First-principles data

Task: estimate the r2SCAN result for Ag8Zn3Ga2 (C2/m, No. 12).
Answer: PDOS(EF) of silver 4d orbitals per eV per atom of Ag 0.040, PDOS(EF) of zinc 3d orbitals per eV per atom of Zn 0.006, PDOS(EF) of gallium 4s orbitals per eV per atom of Ga 0.057 and PDOS(EF) of gallium 4p orbitals per eV per atom of Ga 0.49

Task: estimate the r²SCAN+U result for Al2PuAmO6 (I-42m, No. 121).
Answer: PDOS(EF) of aluminum 3p orbitals per eV per atom of Al 0.00, PDOS(EF) of plutonium 6d orbitals per eV per atom of Pu 0.011, PDOS(EF) of plutonium 5f orbitals per eV per atom of Pu 0.39, PDOS(EF) of americium 6d orbitals per eV per atom of Am 0.022, PDOS(EF) of americium 5f orbitals per eV per atom of Am 1.19 and PDOS(EF) of oxygen 2p orbitals per eV per atom of O 0.028